Within HISS, ordered Hg₀.₅Zn₀.₅I₂ [#50] is found to have a HISS-predicted energy gap of 2.77 eV and a calculated excess of the smallest direct bandgap over the fundamental bandgap at the HISS level of 0.00 eV. LiGaSi₂N₄ [#7] was studied in HISS, where its HISS-predicted energy gap equals 6.33 eV and its calculated excess of the smallest direct bandgap over the fundamental bandgap at the HISS level equals 0.24 eV. Within HISS, perovskite barium stannate is found to have a HISS-predicted energy gap of 3.60 eV and a calculated excess of the smallest direct bandgap over the fundamental bandgap at the HISS level of 0.41 eV. When it is measured, the band gap is 2.99 eV (cubic perovskite, single crystal, 297 K, indirect, optical transmission).